DFT results

Within a dielectric-dependent hybrid with spin–orbit coupling, a β-Ga1.25Al0.75O3/β-Ga1.75Al0.25O3 heterostructure, (−201) orientation, at the in-plane lattice constant of β-Ga1.25Al0.75O3 (remark: this method failed a lab check: barrier for holes) is found to have a VBO (β-Ga1.25Al0.75O3 − β-Ga1.75Al0.25O3) of -0.117 eV.
an In0.3125Ga0.6875As0.3125Sb0.6875/Al0.0625Ga0.9375As0.125Sb0.875 heterostructure, (001) orientation, at the in-plane lattice constant of InAs was studied in HSE06 with spin–orbit coupling, where its VBO (In0.3125Ga0.6875As0.3125Sb0.6875 − Al0.0625Ga0.9375As0.125Sb0.875) equals -0.0394 eV and its calculated energy gap of Al0.0625Ga0.9375As0.125Sb0.875 equals 0.565 eV.
a ZnO/Mg0.0625Cd0.125Zn0.8125O heterostructure, (0001) orientation, at the in-plane lattice constant of ZnO was studied in HSE06 with spin–orbit coupling (remark: this method failed a lab check: barrier for holes), where its VBO (ZnO − Mg0.0625Cd0.125Zn0.8125O) equals -0.0423 eV.
Within a dielectric-dependent hybrid with spin–orbit coupling, a Pb0.5Ba0.5SnO3/SrSn0.25Hf0.75O3 heterostructure, (001) orientation, at the in-plane lattice constant of Pb0.5Ba0.5SnO3 is found to have a VBO (Pb0.5Ba0.5SnO3 − SrSn0.25Hf0.75O3) of 0.432 eV, a calculated energy gap of Pb0.5Ba0.5SnO3 of 3.03 eV and a calculated energy gap of SrSn0.25Hf0.75O3 of 6.57 eV.
an In0.0625Al0.3125Ga0.625N/GaN heterostructure, (0001) orientation, at the in-plane lattice constant of GaN was studied in HSE06 with spin–orbit coupling (remark: this method failed a lab check: barrier for holes), where its VBO (In0.0625Al0.3125Ga0.625N − GaN) equals -0.0837 eV.
Al0.75Ga0.25N/GaN on GaN(0001) was studied in HSE06 with spin–orbit coupling (remark: this method failed a lab check: barrier for holes), where its VBO (Al0.75Ga0.25N − GaN) equals -0.415 eV.
β-Al0.5Ga1.5O3/β-AlIn0.5Ga0.5O3 on β-Ga2O3(001) was studied in a dielectric-dependent hybrid with spin–orbit coupling (remark: this method failed a lab check: barrier for holes), where its VBO (β-Al0.5Ga1.5O3 − β-AlIn0.5Ga0.5O3) equals -0.0376 eV.
a PbGe0.25Zr0.75O3/Y0.5La0.5LuO3 heterostructure, (001) orientation, at the in-plane lattice constant of SrZr0.25Sn0.75O3 was studied in a dielectric-dependent hybrid with spin–orbit coupling, where its VBO (PbGe0.25Zr0.75O3 − Y0.5La0.5LuO3) equals 0.109 eV, its calculated energy gap of PbGe0.25Zr0.75O3 equals 3.13 eV and its calculated energy gap of Y0.5La0.5LuO3 equals 6.44 eV.